First-principles data

Formula & Space group & System & Functional & Bader charge of O (ground state) [e] & Change in the Bader charge of O (from the perfect crystal) [e] \\
\hline
monoclinic ZrO$_{2}$ & P2$_{1}$/c, #14 & Hf–Ti defect pair (Hf$_{Zr}$–Ti$_{Zr}$), charge 0, atom: O with 2 Zr at 2.13 Å, 1 Hf at 2.20 Å and 1 Ti at 2.34 Å, 2.2 Å from the defect & DFT-r2SCAN & -1.32 & 0.04 \\